diamond-cubic Ge, substitutional Br atom (Br_Ge), charge state +1, free-carrier scattering neglected by r2SCAN + T-matrix and Boltzmann transport (remark: this method missed its lab check on dopants that give free carriers; rough, as its electronic state depends on the k-points; rough, as an atom is too loosely held to be harmonic) → lattice thermal conductivity at 300 K (1e17 defects/cm³) 60.2 W/(m K), lattice thermal conductivity at 300 K (1e18 defects/cm³) 58.6 W/(m K), lattice thermal conductivity at 300 K (1e19 defects/cm³) 49.6 W/(m K), lattice thermal conductivity at 300 K (1e20 defects/cm³) 28.0 W/(m K), lattice thermal conductivity at 300 K (1e21 defects/cm³) 9.92 W/(m K)